Calculated properties

Task: estimate the mTASK result for Hf6RhPb2 (space group P-62m, hexagonal).
Answer: computed band gap 0.00 eV

Task: estimate the PBEsol+SOC result for VPt2Al4 (space group R-3m, rhombohedral) (remark: not the ground state).
Answer: computed band gap 0.00 eV

Task: estimate the DFT (PBEsol) result for In6AlAs6P (space group R3m, rhombohedral) (-3% biaxial strain in the (0001) plane).
Answer: computed band gap 0.00 eV

Task: estimate the DFT (PBEsol) result for CuZn5 (space group Cmmm, orthorhombic) (on the lattice of AgZn5).
Answer: computed band gap 0.00 eV

Task: estimate the HSE06 hybrid DFT result for LuNiGa5 (space group P4/mmm, tetragonal).
Answer: computed band gap 0.00 eV

Task: estimate the GW (G0W0@PBE) result for delafossite YCuO2 (space group R-3m).
Answer: computed band gap 3.81 eV
Experimentally, YCuO2 (phase not stated) has an optical gap of 3.5 eV.

Q: What does HSE06 hybrid DFT give for Au3Cd4 (space group I4/mmm, tetragonal)?
A: The computed band gap is 0.00 eV.

Task: estimate the GW (G0W0@HSE06) result for Cu2SiS2Te (space group Imm2, orthorhombic).
Answer: computed band gap 1.48 eV

Q: What does M08-SO give for BaLaNiSbO6 (space group Cm, monoclinic)?
A: The computed band gap is 7.28 eV.

Task: estimate the DFT (PBEsol) result for RuPd3GeSi3 (space group R3, rhombohedral) (on the lattice of RuCo3GeSi3).
Answer: computed band gap 0.00 eV

Q: What does HSE06 hybrid DFT give for Rb2CsNbO4 (space group I-42m, tetragonal)?
A: The computed band gap is 4.86 eV.

Task: estimate the HSE06 hybrid DFT result for Ba2ZnO2Cl2 (space group C2/m, monoclinic) (on the lattice of Sr2ZnO2Cl2) (remark: doubtful: two programs disagree under PBEsol).
Answer: computed band gap 5.75 eV